According to TM, a neutral Sc self-interstitial (Sc_i) in MgSc2MoO6 (R3) (40-atom cell) has a total spin magnetic moment of the cell of 9.001 μ_B and a highest spin magnetic moment among all atomic sites of 2.085 μ_B. According to DFT-r2SCAN, a Cr substitutional on Fe (CrFe) in βII-Li2FeSiO4 (1 in 4) has a total spin magnetic moment of the cell of 16 μ_B and a highest spin magnetic moment among all atomic sites of 3.409 μ_B. According to r2SCAN+D3(BJ), an In substitutional on Sn (InSn) in Hf2ZrSnSe8 (P3m1) (1 in 4) (remark: doubtful) has a total spin magnetic moment of the cell of 0.933 μ_B. According to DFT-PBEsol, a N substitutional on O (NO) (site 1 of 3) in SrCaAl4O8 (Imm2) (1 in 24) has a total spin magnetic moment of the cell of 1 μ_B and a highest spin magnetic moment among all atomic sites of 0.598 μ_B. At the r2SCAN+D4 level, the neutral Cd vacancy (VCd) (site 2 of 2) in ordered Cd0.75Zn0.25O (Cmmm) (32-atom cell) shows a total spin magnetic moment of the cell of 1.938 μ_B and a highest spin magnetic moment among all atomic sites of 0.188 μ_B. According to r2SCAN+rVV10, a Mn substitutional on Cd (MnCd) in wurtzite CdTe (1 in 18) has a total spin magnetic moment of the cell of 5 μ_B and a highest spin magnetic moment among all atomic sites of 4.526 μ_B. At the PBEsol+SOC level, a Te substitutional on Br (TeBr) in PtBr2I2 (C2/m) (1 in 10) (remark: doubtful: the moment doesn't fit the electron count, so bands are partly filled on this k-mesh) shows a total spin magnetic moment of the cell of 0.708 μ_B, a highest spin magnetic moment among all atomic sites of 0.278 μ_B and a largest single-atom μ_orb (magnitude) of 0.027 μ_B. According to DFT-r2SCAN, a neutral N vacancy in Mn2RuC6N6 (P-31m) (30-atom cell) (remark: doubtful) has a total spin magnetic moment of the cell of 3 μ_B and a highest spin magnetic moment among all atomic sites of 4.399 μ_B. At the DFT-HSE06 level, a Sb substitutional on Te (SbTe) (site 1 of 3) in MgCd5Te6 (P-4m2) (1 in 12) (remark: doubtful) shows a total spin magnetic moment of the cell of 1 μ_B and a highest spin magnetic moment among all atomic sites of 0.368 μ_B. At the AM05+U level, a neutral O vacancy (site 3 of 4) in ScAgV2O7 (C2) (33-atom cell) shows a total spin magnetic moment of the cell of 2 μ_B and a highest spin magnetic moment among all atomic sites of 0.959 μ_B. At the N12 level, the neutral Y vacancy (VY) in YSc4AlN6 (Pmm2) (48-atom cell) (remark: doubtful: the moment doesn't fit the electron count, so bands are partly filled on this k-mesh) shows a total spin magnetic moment of the cell of 1.393 μ_B and a highest spin magnetic moment among all atomic sites of 0.296 μ_B. According to BEEF-vdW, the neutral O interstitial (O_i) in Ca2MnSnSe4 (P2/m) (32-atom cell) has a total spin magnetic moment of the cell of 20 μ_B and a highest spin magnetic moment among all atomic sites of 4.370 μ_B. At the DFT-PBEsol level, Ir substituting for Sn in kesterite Cu2ZnSnSe4 (I-4) (12.5% Ir) (remark: doubtful) shows a total spin magnetic moment of the cell of 0.098 μ_B and a highest spin magnetic moment among all atomic sites of 0.026 μ_B. At the r2SCAN+D3(BJ) level, a Ru substitutional on In (RuIn) in beta-InSe (1 in 16) shows a total spin magnetic moment of the cell of 1 μ_B and a highest spin magnetic moment among all atomic sites of 0.671 μ_B. According to SCAN+rVV10, the neutral Sr vacancy (VSr) in BaSr2S3 (P-3m1) (24-atom cell) has a total spin magnetic moment of the cell of 2 μ_B and a highest spin magnetic moment among all atomic sites of 0.178 μ_B. At the DFT-HSE06 level, a Cl substitutional on O (ClO) (site 1 of 3) in Ca2Co3O8 (C2/m) (1 in 16) shows a total spin magnetic moment of the cell of 5 μ_B. According to r2SCAN+rVV10, the neutral Mn vacancy (VMn) in melilite-type Sr2MnSi2O7 (48-atom cell) has a total spin magnetic moment of the cell of 13 μ_B and a highest spin magnetic moment among all atomic sites of 4.169 μ_B. According to r2SCAN+rVV10, the neutral O vacancy (VO) (next to 1 Al, 1 Mn and 1 W) in Al2MnWO8 (Cmmm) (48-atom cell) has a total spin magnetic moment of the cell of 12 μ_B and a highest spin magnetic moment among all atomic sites of 3.261 μ_B. At the DFT-PBEsol level, a P substitutional on O (P_O) (site 1 of 4) in HfVO4 (C2/m) (1 in 24) shows a total spin magnetic moment of the cell of 5 μ_B and a highest spin magnetic moment among all atomic sites of 0.728 μ_B. According to DFT-PBEsol, a neutral Cu self-interstitial (Cu_i) in Sr5Cu2O8 (I4/mmm) (45-atom cell) (remark: doubtful: the moment doesn't fit the electron count, so bands are partly filled on this k-mesh) has a total spin magnetic moment of the cell of 0.687 μ_B and a highest spin magnetic moment among all atomic sites of 0.201 μ_B. According to DFT-r2SCAN, an In substitutional on Zn (InZn) in Mg2ZnO3 (P4_2/mmc) (1 in 4) (remark: doubtful) has a total spin magnetic moment of the cell of 0.155 μ_B and a highest spin magnetic moment among all atomic sites of 0.011 μ_B. According to DFT-PBEsol, Se substituting for I in RbSr2O6I (R-3) (1 in 4) has a total spin magnetic moment of the cell of 1 μ_B and a highest spin magnetic moment among all atomic sites of 0.149 μ_B. At the DFT-r2SCAN level, a Mo substitutional on Ta (MoTa) in M-YTaO4 (C2/c) (12.5% Mo) shows a total spin magnetic moment of the cell of 1 μ_B and a highest spin magnetic moment among all atomic sites of 0.547 μ_B. At the DFT-PBEsol level, a Nb substitutional on Ba (NbBa) (site 1 of 3) in hexagonal perovskite Ba5Ta4O15 (1 in 5) shows a total spin magnetic moment of the cell of 1 μ_B. At the r2SCAN+rVV10 level, a neutral Na vacancy (site 1 of 2) in Na2PbCdCl6 (R3) (30-atom cell) shows a total spin magnetic moment of the cell of 0.998 μ_B and a highest spin magnetic moment among all atomic sites of 0.165 μ_B. At the WC level, Fe substituting for Ga (site 8 of 8) in Ga4As3Sb (P1) (1 in 16) (remark: doubtful: the moment doesn't fit the electron count, so bands are partly filled on this k-mesh) shows a total spin magnetic moment of the cell of 3.68 μ_B and a highest spin magnetic moment among all atomic sites of 2.964 μ_B. According to r2SCAN+rVV10, a Zr substitutional on Zn (ZrZn) in ZnAl2O4 spinel (Fd-3m) (1 in 8) (remark: doubtful: the moment doesn't fit the electron count, so bands are partly filled on this k-mesh) has a total spin magnetic moment of the cell of 1.838 μ_B and a highest spin magnetic moment among all atomic sites of 0.780 μ_B. At the DFT-PBEsol level, Fe substituting for Cr (site 2 of 2) in MnCr2SnO6 (R3) (1 in 8) shows a total spin magnetic moment of the cell of 6 μ_B and a highest spin magnetic moment among all atomic sites of 4.059 μ_B. According to DFT-HSE06, Ge substituting for Al in BiRu2AlO6 (R3) (1 in 4) has a total spin magnetic moment of the cell of 7 μ_B and a highest spin magnetic moment among all atomic sites of 1.262 μ_B. According to mBEEF, a Hf substitutional on Ag (HfAg) in chalcopyrite AgAlS2 (I-42d) (1 in 8) has a total spin magnetic moment of the cell of 2.925 μ_B and a highest spin magnetic moment among all atomic sites of 1.289 μ_B. At the DFT-PBEsol level, a Zn substitutional on Si (ZnSi) (site 2 of 2) in SiO2 (Ibam) (1 in 12) shows a total spin magnetic moment of the cell of 2 μ_B and a highest spin magnetic moment among all atomic sites of 0.320 μ_B. At the r2SCAN+SOC level, a neutral Si vacancy (site 2 of 2) in NpSi3 (P4/mmm) (32-atom cell) (remark: doubtful) shows a total spin magnetic moment of the cell of 1.158 μ_B.